Calculated properties

amorphous InGaZnO4 (cooled at 270 K/ps), O atom (bonded to 2 In and 1 Ga; 2.60 Å from the defect) at interstitial H (charge +1; as a hydroxyl; nearest metals Ga at 2.5 Å, In at 2.7 Å, Zn at 3.0 Å, In at 3.2 Å and Ga at 3.6 Å) by DFT (r2SCAN) (remark: not checked against measurements; a learned potential made the glass; without the cell's charged background, about 0.2 eV higher per unit of positive charge; with the core hole its sign may differ) -> O 1s BE shift (initial state only) vs. mean O BE of the defect-free film -0.08 eV, initial-state ΔBE(O 1s) vs. the same atom without the defect 0.11 eV